Computed values

cleavage of the Ti-N bond by aqueous F⁻ in the TiF3-NHTi(OH)3 cluster model of an oxidized Ti nitride surface, extra explicit waters: 3, etchant: 1 M, path: new group binds to the metal first by r2SCAN-D4/SMD//B3LYP-D4 (remark: this method missed its lab check; includes the metal's uptake of water; the metal may hold too few waters; forms with a further bridge, which can be much lower, were left out) => reactant-complex free energy at 25 °C, referenced to the free reactants -78.0 kJ/mol, Gibbs free energy of the first transition state (Ti-F bond formation) relative to the separated reactants at 25 °C -54.3 kJ/mol, intermediate free energy referenced to the free reactants (bond not yet broken, entering group other than water bonded to the metal, 25 °C) -104.6 kJ/mol, relative Gibbs energy of the post-reaction complex (25 °C, separated reactants as zero) -162.3 kJ/mol
the aqueous cleavage of the Si-Si bond of SiH2F-SiH3 (a cluster model of silicon) by F⁻ with NH4⁺, 3 further explicit waters, etchant at 1 mol/L, its parts already together, associative path by DLPNO-CCSD(T)/CBS//B3LYP-D4 plus ωB97M-V/SMD solvation (remark: this method missed its lab check) => reactant-complex free energy at 25 °C, referenced to the free reactants 30.0 kJ/mol, G(first intermediate, adduct) − G(separated reactants) at 25 °C 8.3 kJ/mol, Gibbs energy of the second transition state relative to the separated reactants (Si-O forms and Si-Si breaks, 25 °C) 71.4 kJ/mol, G_rel of intermediate 2 after bond scission and attachment of a new group to the center (25 °C, reference: separated reactants) 58.8 kJ/mol, ΔG(TS3, 2 H transfers) vs. separated reactants at 25 °C 68.3 kJ/mol, relative Gibbs energy of the post-reaction complex (25 °C, separated reactants as zero) -99.7 kJ/mol
cleavage of the Si–O bond in the Al silicate model cluster SiF3-OAl(OH)2(H2O) by aqueous OH⁻, associative attack at 1 molar etchant, with 3 more water molecules included explicitly by PBE0-D3(BJ)/SMD//B3LYP-D4 (remark: this method missed its lab check; includes the metal's uptake of water; the metal may hold too few waters; forms with a further bridge, which can be much lower, were left out) => reactant-complex free energy at 25 °C, referenced to the free reactants -71.7 kJ/mol, Gibbs free energy of the first transition state (Si-O bond formation) relative to the separated reactants at 25 °C -55.9 kJ/mol, G(first intermediate, adduct) − G(separated reactants) at 25 °C -62.9 kJ/mol, TS2 free energy vs. free reactants (2 H transfers, 25 °C) -51.9 kJ/mol, Gibbs free energy of the second intermediate (adduct) relative to the separated reactants at 25 °C -70.2 kJ/mol, free energy of the H-transfer transition state TS3 relative to the isolated reactants at 25 °C -62.1 kJ/mol
aqueous Zr(OH)3-OZr(OH)3 + HF reaction (Zr–O cleavage, ZrO2 cluster model), no further explicit waters, etchant at 1 mol/L, a path on which the metal first binds the new group by PBE0-D3(BJ)/SMD//B3LYP-D4 (remark: this method missed its lab check; includes the metal's uptake of water; the metal may hold too few waters; forms with a further bridge, which can be much lower, were left out) => reactant-complex free energy at 25 °C, referenced to the free reactants -20.5 kJ/mol, Gibbs energy of activation for TS1 measured from the separated reactants (Zr-F formation and H transfer, 25 °C) -13.7 kJ/mol, ΔG of the first intermediate (bond unbroken, new non-aqua ligand on the metal) vs. separated reactants at 25 °C -70.8 kJ/mol, relative free energy of the second transition structure (H transfer) at 25 °C, with the sum of the isolated reactants set to zero -13.0 kJ/mol, ΔG of the second intermediate vs. separated reactants (bond intact, new ligand other than H2O on the metal, 25 °C) -49.9 kJ/mol, free energy at 25 °C of the third activated complex (cleavage of the Zr-O bond) with the separated reactants taken as zero -20.4 kJ/mol